Calculated properties

Q: What does PBEsol (partly with r2SCAN force constants) + T-matrix and Boltzmann transport give for Fe_Si in 3C-SiC [F4̄3m] (charge +2, 2 unpaired electrons, no free-carrier scattering) (remark: the same calculation in r2SCAN missed its lab check on dopants that give free carriers; the defect's scattering is probably a little low; leaves out scattering by the defect's spin or reorientation; may not be converged in the phonon mesh; from a small supercell, whose images affect the defect strongly)?
A: The phonon thermal conductivity at 300 K and a defect density of 1 × 10¹⁷ cm⁻³ is 482 W m-1 K-1, the lattice component of the thermal conductivity at 300 K with 1 × 10¹⁸ defects per cm³ is 473 W m-1 K-1, the lattice thermal conductivity at 300 K for a defect concentration of 1 × 10¹⁹ cm⁻³ is 412 W m-1 K-1, the 300 K lattice thermal conductivity at a defect density of 1E20 cm-3 is 244 W m-1 K-1 and the lattice thermal conductivity (LTC) with 1 × 10^21 defects/cm^3 at T = 300 K is 108 W m-1 K-1.